DFT results

We ran SevenNet-0 (machine-learned potential) on triclinic Li4 Mg2 S7 Se1 Sn2 in No. 1 and found that its bulk modulus is 32 GPa.
We ran PET-OMat-S (machine-learned potential) on monoclinic Ge6 Nb1 V1 Zr1 in No. 3 and found that its bulk modulus is 130 GPa.
When cubic Ba1 Co1 O6 Sr1 U1 in No. 216 is calculated with MACE-MPA-0 (machine-learned potential), the bulk modulus is 104 GPa.
We ran MACE-MPA-0 (machine-learned potential) on monoclinic Ru1 Ta5 in No. 12 and found that its bulk modulus is 253 GPa.
We ran DFT (PBEsol) on orthorhombic Al6 Co1 Rh2 Ru3 in No. 65 (remark: doubtful: it relaxed to a cell whose proportions differ from the given one's by over 8%) and found that its bulk modulus is 211 GPa.
We ran DFT (PBEsol) on rhombohedral Au1 Ni1 Pt3 Sc1 in No. 160 and found that its bulk modulus is 207 GPa.
We ran hybrid DFT (HSE06) on TiTa5Pt2 in P-4m2 and found that its bulk modulus is 235 GPa.
When cubic Ba1 Po4 Sr3 in No. 221 is calculated with DFT (r2SCAN), the bulk modulus is 30 GPa.
When AgBS2 in I-42d is calculated with MACE-MPA-0 (machine-learned potential), the bulk modulus is 84 GPa.
We ran DFT (PBEsol) on monoclinic B1 Cu1 S2 in No. 4 and found that its bulk modulus is 72 GPa.
We ran MACE-MPA-0 (machine-learned potential) on orthorhombic Al1 Ni2 Pt2 Si7 in No. 42 and found that its bulk modulus is 147 GPa.
When tetragonal Cu1 Sr2 in No. 139 is calculated with PET-OMAD-S (machine-learned potential), the bulk modulus is 21 GPa.
When hexagonal Co4 Fe1 Pt1 in No. 191 is calculated with DFT (r2SCAN), the bulk modulus is 200 GPa.
We ran DFT (PBEsol) on orthorhombic Ir2 Ti1 V1 Y1 in No. 22 (remark: doubtful: it relaxed to a cell whose proportions differ from the given one's by over 8%) and found that its bulk modulus is 172 GPa.
When orthorhombic Nb5 Pt1 Ru6 in No. 71 is calculated with DFT (PBEsol), the bulk modulus is 261 GPa.
When cubic N1 Ti4 in No. 221 is calculated with PET-OMAD-S (machine-learned potential), the bulk modulus is 152 GPa.
We ran PET-OMat-S (machine-learned potential) on monoclinic Mg1 Te4 Y2 in No. 12 and found that its bulk modulus is 32 GPa.
We ran DFT (PBEsol) on tetragonal As1 La2 Te1 in No. 123 and found that its bulk modulus is 68 GPa.
When CaRhP in I41md is calculated with DFT (PBEsol), the bulk modulus is 110 GPa.
We ran DFT (PBEsol) on triclinic As1 In1 Na1 in No. 2 and found that its bulk modulus is 30 GPa.
We ran DFT (PBEsol) on monoclinic As3 B5 Sb2 in No. 5 and found that its bulk modulus is 124 GPa.
We ran PET-OMat-S (machine-learned potential) on orthorhombic Bi1 Co1 Cu1 In1 in No. 31 and found that its bulk modulus is 80 GPa.
When rhombohedral Hf2 Se3 in No. 148 is calculated with PET-OMat-S (machine-learned potential), the bulk modulus is 66 GPa.
We ran SevenNet-0 (machine-learned potential) on hexagonal Al1 C2 Mn4 Sn1 in No. 187 (remark: not the ground state) and found that its bulk modulus is 186 GPa.
We ran DFT (PBEsol) on monoclinic Al1 La2 Ru2 in No. 15 and found that its bulk modulus is 93 GPa.
When W2SeTe3 in Pm is calculated with rVV10, the bulk modulus is 42 GPa.
We ran PET-OMat-S+D3(BJ) (machine-learned potential) on monoclinic As1 In4 P3 S8 Se8 in No. 5 and found that its bulk modulus is 22 GPa.
We ran MACE-MPA-0 (machine-learned potential) on tetragonal Co3 Ga1 Zr8 in No. 89 and found that its bulk modulus is 113 GPa.
When cubic O8 Si1 Sn6 in No. 216 is calculated with DFT (PBEsol), the bulk modulus is 42 GPa.
When trigonal Al1 In1 La2 Pd4 in No. 164 is calculated with PET-OMat-S (machine-learned potential), the bulk modulus is 80 GPa.
When tetragonal Cu5 Mg4 Zn1 in No. 123 is calculated with SevenNet-0 (machine-learned potential), the bulk modulus is 78 GPa.
We ran DFT (PBEsol) on half-Heusler TiNiGe and found that its bulk modulus is 161 GPa.